DFT results

CO2 (carbon dioxide) [No. 62], orthorhombic Pna2_1 symmetry before relaxation; LDA (remark: doubtful: it includes the strain energy of another functional's geometry); energy relative to the Pnma structure -0.16 meV/atom